[r²SCAN+rVV10] clean ruthenium (0001) surface, methoxo(methyl)bis(methylcyclopentadienyl)hafnium adsorbed on a full inhibitor layer of aniline (bound by aniline → C6H6N* + ½ H2; 1.9 per nm²), slab cell with a surface area of 1.57 nm²: closest H···Ru contact, H of the molecule to Ru of the surface = 2.69 Å, precursor Hf height above the top non-hydrogen atom of the undisturbed layer = 3.1 Å, Bader charge of the adsorbate = -0.05 e